DFT results

According to DFT (PBE), CsCl-type AuMg (ε_[001] = +3.6%, uniaxial) has a lowest zone-center optical phonon frequency (negative if imaginary) of 184.5 cm-1.

According to SevenNet-l3i5 (machine-learned potential), trigonal Ge2Ni7Si2 [P3m1] has a lowest zone-center optical phonon frequency (negative if imaginary) of 46.99 cm-1.

At the PET-OMat-S (machine-learned potential) level, tetragonal La2O6ScTi [P4/mmm] shows a lowest zone-center optical phonon frequency (negative if imaginary) of -116.1 cm-1.

According to CHGNet 0.3.0 (machine-learned potential), InP (-1.5% biaxial strain parallel to (001)) has a lowest zone-center optical phonon frequency (negative if imaginary) of 176.3 cm-1.

According to DFT (PBE), PbSnGe2 [R3m] has a lowest zone-center optical phonon frequency (negative if imaginary) of 35.75 cm-1.

At the DFT (PBEsol) level, tetragonal AlN2Y [P4/mmm] shows a lowest zone-center optical phonon frequency (negative if imaginary) of -309.1 cm-1.

At the PET-OMat-S (machine-learned potential) level, Ga3Al3AsP5 [P1] shows a lowest zone-center optical phonon frequency (negative if imaginary) of 96.43 cm-1.

According to DFT (PBEsol), orthorhombic Ge5Si [Imm2] (-0.75% biaxial strain parallel to (001)) has a lowest zone-center optical phonon frequency (negative if imaginary) of 75.11 cm-1.